Calculated properties

Q: What does rev-vdW-DF2 give for the reaction OH* → H* + O* on Ru/Si-terminated CsCl-type RuSi(110)?
A: The O-H distance in the transition state (breaking bond) is 1.36 Å, the magnitude of the transition state's imaginary frequency (rigid slab) is 1335 cm-1, the net Bader charge on the adsorbate in the transition state is -1.02 e and the zero-point correction to the forward barrier is -0.15 eV.

Task: estimate the HSE result for a Ti–vacancy defect pair ($\mathrm{Ti_{Si}}$–$\mathrm{V_{N}}$) in beta-Si$_{3}$N$_{4}$ (charge -2, spin 1/2, on the N site with 3 Si at a mean 1.74 Å, about Cs symmetry, nucleus: Si with 4 N at 1.68 to 1.75 Å, 3.29 Å from the atom with the most spin) (remark: the isotropic part lacks core polarization).
Answer: principal ²⁹Si hyperfine value (smallest in size) -24.4 MHz, principal ²⁹Si hyperfine value (middle in size) -24.7 MHz and principal ²⁹Si hyperfine value (largest in size) -29.3 MHz

Q: What does HSE06-D3(BJ)//r2SCAN+rVV10 with a CCSD(T) cluster correction give for the reaction SiH2(g) + Cl* → SiH2Cl* (insertion in a surface bond) at a surface Si atom on chlorine-terminated Si(110) surface (1.25 nm² cell) (remark: not checked against measurements; a structure isn't fully relaxed; includes the strain of a crowded layer)?
A: The transition-state energy (relative to the separated reactants) is 0.11 eV.

Q: What does HSE06 on r2SCAN geometries give for an O atom (bonded to 2 In and 2 Ga at 1.86 to 2.39 Å) in amorphous indium-gallium oxide (2:1 In:Ga) (defect-free, quenched sample 1) (remark: such values missed their lab check; a learned potential made the glass)?
A: The quadrupole coupling C_Q of ¹⁷O is 3.44 MHz.